Computed values

Formula  Case  Theory  Shortest Ti-Ni distance [Å]  Shortest Ti-Al distance [Å]  Bader charge of the Ti solute [e]  Expansion normal to the boundary, relative to the clean one [Å]
Ti_Al substitution at the Σ3 (111)[1-10] STGB in CsCl-type NiAl  3.52 at/nm² of solute  r2SCAN meta-GGA  2.40  2.92  1.39  0.02